First-principles data

With r2SCAN-D4//ωB97X-D3(BJ), we obtain for the gas-phase dissociative ionization e⁻ + Ru(allyl)(CO)3 → Ru(CO)3 + allyl⁺ + 2 e⁻ (remark: not checked against measurements) a minimum energy thermochemically required for the reaction at 0 K of 10.83 eV.
With CCSD(T)//ωB97X-D3(BJ), we obtain for the electron-induced cleavage of a free SbH2(SiH3) molecule into neutral SbH2, the SiH3⁺ fragment ion and 2 outgoing electrons (remark: not checked against measurements) a minimum energy thermochemically required for the reaction at 0 K of 10.50 eV.
Calculations on the gas-phase dissociative ionization e⁻ + RhMeF2 → RhF2 + CH3⁺ + 2 e⁻ with CCSD(T)//ωB97X-D3(BJ) (remark: not checked against measurements) yield a minimum energy thermochemically required for the reaction at 0 K of 11.71 eV.
With ωB97M-V//ωB97X-D3(BJ), we obtain for H-atom loss on electron ionization of gaseous SeH(SH) (products: Se(SH)⁺ + H + 2 e⁻) (remark: not checked against measurements; a ground state's spin is unsure) a minimum energy thermochemically required for the reaction at 0 K of 11.92 eV.
Calculations on the gas-phase ion-pair formation e⁻ + nBu → nPr⁺ (rearranged) + CH2⁻ + e⁻ (parent molecule: butyl radical) with r2SCAN-D4//ωB97X-D3(BJ) (remark: not checked against measurements) yield a minimum energy thermochemically required for the reaction at 0 K of 10.66 eV.
Calculations on electron-impact dissociative attachment of SiH3 gas forming SiH2 and H⁻ with CCSD(T)//ωB97X-D3(BJ) (remark: not checked against measurements) yield a minimum energy thermochemically required for the reaction at 0 K of 2.21 eV.
Calculations on H-atom loss on electron ionization of gaseous InH3(OH2) (products: InH2(OH2)⁺ + H + 2 e⁻) with PBE0-D3(BJ)//ωB97X-D3(BJ) (remark: not checked against measurements) yield a minimum energy thermochemically required for the reaction at 0 K of 8.79 eV.
With r2SCAN-D4//ωB97X-D3(BJ), we obtain for the gas-phase dissociative ionization e⁻ + EtPO3H2 → CH3CH2P(O)OH + OH⁺ + 2 e⁻ (parent molecule: ethylphosphonic acid) (remark: not checked against measurements) a minimum energy thermochemically required for the reaction at 0 K of 17.85 eV.